GaN, interstitial molybdenum (Mo_i), charge +2, spin 1, about Cs symmetry, nucleus: Ga with 4 N at 1.93 to 1.96 Å, 3.88 Å from the atom with the most spin by DD-PBE0 on HSE06 geometries (remark: the isotropic part lacks core polarization) => ⁶⁹Ga isotropic hyperfine coupling 32.4 MHz, dipolar hyperfine coupling T(⁶⁹Ga) (A∥ = A_iso + 2T) 2.25 MHz